{"compound": "ordered WSi0.5Ge1.5", "space_group": "Amm2, no. 38", "method": "r2SCAN-L", "density of electronic states g(E) within roughly 0.2 eV on either side of the Fermi level [states/eV per atom]": 0.204}
{"compound": "CaTiN2", "space_group": "R-3m, no. 166", "method": "WC", "density of electronic states g(E) within roughly 0.2 eV on either side of the Fermi level [states/eV per atom]": 0.027}
{"compound": "Ca2LaS3", "space_group": "P-3m1, no. 164", "method": "DFT-PBEsol", "density of electronic states g(E) within roughly 0.2 eV on either side of the Fermi level [states/eV per atom]": 0.271, "Hill shear modulus [GPa]": 42.25, "Young's modulus (Voigt–Reuss–Hill average) [GPa]": 105.2, "elastic stiffness c11 [GPa]": 121.0, "elastic stiffness c12 [GPa]": 35.51, "elastic stiffness c13 [GPa]": 49.19}
{"compound": "Mg2Hf2Pd", "space_group": "I4/mmm, no. 139", "method": "DFT-HSE06", "density of electronic states g(E) within roughly 0.2 eV on either side of the Fermi level [states/eV per atom]": 0.870, "elastic stiffness c13 [GPa]": 62.02, "elastic stiffness c33 [GPa]": 86.36, "elastic stiffness c44 [GPa]": 52.63}
{"compound": "Ti4C2AsP", "space_group": "P-6m2, no. 187", "system": "on the lattice of Ti4C2SbP", "method": "SCAN", "density of electronic states g(E) within roughly 0.2 eV on either side of the Fermi level [states/eV per atom]": 0.608}
{"compound": "Hf2VC2", "space_group": "R-3m, no. 166", "method": "DFT (LDA)", "density of electronic states g(E) within roughly 0.2 eV on either side of the Fermi level [states/eV per atom]": 0.597}
{"compound": "Ti2NAs", "space_group": "R3m, no. 160", "method": "DFT (LDA)", "density of electronic states g(E) within roughly 0.2 eV on either side of the Fermi level [states/eV per atom]": 0.226, "mean carrier speed at the Fermi energy [10⁵ m/s]": 3.703}
{"compound": "Mn2CoGe", "space_group": "F-43m, no. 216", "system": "+3% shear strain between [110] and [001]", "method": "DFT (LDA)", "remark": "doubtful", "density of electronic states g(E) within roughly 0.2 eV on either side of the Fermi level [states/eV per atom]": 1.036, "mean carrier speed at the Fermi energy [10⁵ m/s]": 1.137, "spin polarisation in the vicinity of the Fermi level [%]": 75.26, "largest local magnetic moment (spin contribution) [μ_B]": 2.920}
{"compound": "BAl3N3Sb", "space_group": "P3m1, no. 156", "method": "rVV10", "density of electronic states g(E) within roughly 0.2 eV on either side of the Fermi level [states/eV per atom]": 0.163, "elastic stiffness c11 [GPa]": 220.8, "elastic stiffness c12 [GPa]": 67.51, "elastic stiffness c13 [GPa]": 13.43, "elastic stiffness c33 [GPa]": 81.69, "elastic stiffness c44 [GPa]": -11.57}
{"compound": "Ti4PdAu", "space_group": "Cmmm, no. 65", "method": "WC", "density of electronic states g(E) within roughly 0.2 eV on either side of the Fermi level [states/eV per atom]": 0.619}
{"compound": "BAlNAs", "space_group": "R3m", "method": "DFT-r2SCAN", "density of electronic states g(E) within roughly 0.2 eV on either side of the Fermi level [states/eV per atom]": 0.157}
{"compound": "ZrVN2", "space_group": "Pmma, no. 51", "system": "on the lattice of ZrTiN2", "method": "r2SCAN+D3(BJ)", "density of electronic states g(E) within roughly 0.2 eV on either side of the Fermi level [states/eV per atom]": 0.337, "spin polarisation in the vicinity of the Fermi level [%]": 18.22, "largest local magnetic moment (spin contribution) [μ_B]": 1.171}
{"compound": "Y3Si2", "space_group": "P4/mbm, no. 127", "method": "DFT-PBEsol", "density of electronic states g(E) within roughly 0.2 eV on either side of the Fermi level [states/eV per atom]": 0.849, "Hill shear modulus [GPa]": 49.80, "Young's modulus (Voigt–Reuss–Hill average) [GPa]": 123.9, "elastic stiffness c11 [GPa]": 167.4, "elastic stiffness c12 [GPa]": 42.33, "elastic stiffness c13 [GPa]": 49.93}
{"compound": "Pt2Ag", "space_group": "P-3m1", "method": "DFT-r2SCAN", "density of electronic states g(E) within roughly 0.2 eV on either side of the Fermi level [states/eV per atom]": 0.928, "mean carrier speed at the Fermi energy [10⁵ m/s]": 4.903, "intraband plasma frequency ωp (isotropic average) [eV]": 7.208, "free-carrier plasma energy in the ab plane [eV]": 7.903, "bare c-axis plasma frequency ωp,c [eV]": 5.563, "ρ0λ averaged over transport directions [10⁻¹⁶ Ω m²]": 6.416}
{"compound": "TaWGeSi3", "space_group": "P4mm", "system": "-0.8% biaxial strain in the (100) plane", "method": "AM05", "density of electronic states g(E) within roughly 0.2 eV on either side of the Fermi level [states/eV per atom]": 0.229}
{"compound": "PdSn", "space_group": "P63/mmc, no. 194", "method": "LAK", "density of electronic states g(E) within roughly 0.2 eV on either side of the Fermi level [states/eV per atom]": 0.525, "mean carrier speed at the Fermi energy [10⁵ m/s]": 7.718}
{"compound": "LaBiRuAlO6", "space_group": "R3", "system": "at 6 GPa", "method": "r2SCAN+D3(BJ)", "density of electronic states g(E) within roughly 0.2 eV on either side of the Fermi level [states/eV per atom]": 0.394, "spin polarisation in the vicinity of the Fermi level [%]": -99.86, "largest local magnetic moment (spin contribution) [μ_B]": 0.640}
{"compound": "Nb6MoPt", "space_group": "Pm-3, no. 200", "method": "DFT-PBEsol", "density of electronic states g(E) within roughly 0.2 eV on either side of the Fermi level [states/eV per atom]": 1.040, "Hill shear modulus [GPa]": 81.37, "Young's modulus (Voigt–Reuss–Hill average) [GPa]": 216.7, "elastic stiffness c11 [GPa]": 372.0, "elastic stiffness c12 [GPa]": 135.4, "elastic stiffness c44 [GPa]": 63.10}
{"compound": "InAl2NAs2", "space_group": "Cm, no. 8", "system": "on the lattice of InAl2NSb2", "method": "DFT-HSE06", "density of electronic states g(E) within roughly 0.2 eV on either side of the Fermi level [states/eV per atom]": 0.238}
{"compound": "VNiC", "space_group": "P-62m, no. 189", "method": "DFT-PBEsol", "density of electronic states g(E) within roughly 0.2 eV on either side of the Fermi level [states/eV per atom]": 0.859, "spin polarisation in the vicinity of the Fermi level [%]": 4.65, "Hill shear modulus [GPa]": 142.0, "Young's modulus (Voigt–Reuss–Hill average) [GPa]": 370.5, "elastic stiffness c11 [GPa]": 505.5, "elastic stiffness c12 [GPa]": 230.4}
{"compound": "Nb2Ta", "space_group": "C2/m", "system": "+0.5% uniaxial strain along [100]", "method": "DFT-HSE06", "density of electronic states g(E) within roughly 0.2 eV on either side of the Fermi level [states/eV per atom]": 1.200, "mean carrier speed at the Fermi energy [10⁵ m/s]": 5.404}
{"compound": "ordered GaP0.5Sb0.5", "space_group": "P3m1, no. 156", "system": "+1% uniaxial strain along [1-100], other dimensions held", "method": "mBEEF", "density of electronic states g(E) within roughly 0.2 eV on either side of the Fermi level [states/eV per atom]": 0.027}
{"compound": "Nb2Mo2CN3", "space_group": "P2/m, no. 10", "method": "DFT-HSE06", "density of electronic states g(E) within roughly 0.2 eV on either side of the Fermi level [states/eV per atom]": 0.194}
{"compound": "InB3As2SbP", "space_group": "Pm", "method": "DFT (LDA)", "density of electronic states g(E) within roughly 0.2 eV on either side of the Fermi level [states/eV per atom]": 0.230}
{"compound": "BaPdIn", "space_group": "P-6m2, no. 187", "method": "DFT-HSE06", "density of electronic states g(E) within roughly 0.2 eV on either side of the Fermi level [states/eV per atom]": 0.721, "mean carrier speed at the Fermi energy [10⁵ m/s]": 5.067, "elastic stiffness c11 [GPa]": 58.70, "elastic stiffness c12 [GPa]": 64.93, "elastic stiffness c13 [GPa]": 25.66, "elastic stiffness c33 [GPa]": 40.94}
{"compound": "Mg2CoSn", "space_group": "P63/mmc, no. 194", "system": "-1% uniaxial strain along [11-20]", "method": "DFT-PBEsol", "density of electronic states g(E) within roughly 0.2 eV on either side of the Fermi level [states/eV per atom]": 0.560, "E(ε) − E(0) [meV atom⁻¹]": 0.598, "uniaxial stress σ (positive in tension) [GPa]": -1.191}
{"compound": "Cu4SnBi", "space_group": "F-43m, no. 216", "method": "DFT-r2SCAN", "density of electronic states g(E) within roughly 0.2 eV on either side of the Fermi level [states/eV per atom]": 0.309}
{"compound": "ZrV4W", "space_group": "F-43m", "system": "at 6 GPa", "method": "DFT-PBEsol", "density of electronic states g(E) within roughly 0.2 eV on either side of the Fermi level [states/eV per atom]": 1.383}
{"compound": "Fe2Co3Sn", "space_group": "P-3m1, no. 164", "system": "on the lattice of Fe2Co3Ge", "method": "PBEsol+SOC", "density of electronic states g(E) within roughly 0.2 eV on either side of the Fermi level [states/eV per atom]": 1.172, "largest local magnetic moment (spin contribution) [μ_B]": 2.719, "largest single-atom μ_orb (magnitude) [μ_B]": 0.062}
{"compound": "TiNb2CN2", "space_group": "I4/mmm, no. 139", "method": "GAM", "density of electronic states g(E) within roughly 0.2 eV on either side of the Fermi level [states/eV per atom]": 0.323}
{"compound": "Ti2VMoN2", "space_group": "Imm2, no. 44", "method": "HISS+SOC", "density of electronic states g(E) within roughly 0.2 eV on either side of the Fermi level [states/eV per atom]": 0.394}
{"compound": "hexagonal Ni3In", "method": "DFT (LDA)", "density of electronic states g(E) within roughly 0.2 eV on either side of the Fermi level [states/eV per atom]": 1.131, "spin polarisation in the vicinity of the Fermi level [%]": -40.39, "largest local magnetic moment (spin contribution) [μ_B]": 0.165}